Calculated properties

crystal & symmetry & system & method & remark & result \\
\hline
Au$_{2}$CuMg$_{3}$Y$_{3}$ & P-62m, hexagonal & +2.4% biaxial strain in the (11-20) plane, other dimensions held & BEEF-vdW & - & density of states N(E) averaged over approximately E$_{F}$ ± 0.2 eV 0.802 states/eV per atom \\
HgSeTeZn & C2, monoclinic & P1 order with 67% unlike pairs & AM05 & doubtful: it includes the strain energy of another functional's geometry & energy relative to the Cc ordering 5.939 meV/atom \\
Ag$_{2}$F$_{5}$OSb & Imm2, orthorhombic & - & r²SCAN & doubtful: two programs disagree under PBEsol & volume 19 A^3/atom \\
Ga4Al3Sb4As3 & Imm2 & - & r²SCAN & - & D$_{calc}$ 4.817 g/cm3; mean nearest-neighbour (NN) spacing 2.561 angstrom; length of lattice vector a 4.218 angstrom; b 4.221 angstrom; c-axis length 41.50 angstrom; average distance from the Sb site to its 4 nearest neighbors 2.635 angstrom \\
VMo2S4 & C2/m & +2.4% uniaxial strain along [001] & r²SCAN & - & magnetic moment per atom 0.4 Bohr magnetons per atom \\
CoRh$_{3}$Sc$_{2}$Sn$_{2}$ & Fmmm, orthorhombic & +3% uniaxial strain along [100] & HSE12s & - & density of states N(E) averaged over approximately E$_{F}$ ± 0.2 eV 0.373 states/eV per atom \\
AsC$_{2}$SnTa$_{4}$ & P-6m2, hexagonal & - & MS-B86bl & - & density of states N(E) averaged over approximately E$_{F}$ ± 0.2 eV 0.405 states/eV per atom \\
SrAuO2 & C2/m & -0.5% uniaxial strain along [010] & GW (G0W0 from LDA) & - & calculated E$_{g}$ 3.1 eV \\